Formula, Case, Functional, Remark, Transition level above valence band of 4H-SiC (+2/+1) [eV]
Si on C's site near the interface of SiO2 on 4H-SiC(11-20), "6.8 Å into the 4H-SiC from interface 1, at a site bonded to 4 Si", HISS, one site in one model; one charge is only metastable; the same calculation in HSE06 missed its lab check, -0.12